Computed values

When the reaction WF6 → WF5* + F* (opening one of the surface's Si-O bonds) on amorphous SiO₂ with 4.1 OH/nm² (1.45 nm² cell, gas at 10 Pa) is calculated with transition-state theory on rev-vdW-DF2//r2SCAN+rVV10 (remark: this method missed its lab check on sticking probabilities; one patch of a glass that a learned potential made; the slab has a lower form; with estimated vibrations), the log10 of the rate constant of the reaction from the adsorbed state in s⁻¹ (250 °C) is 2.0.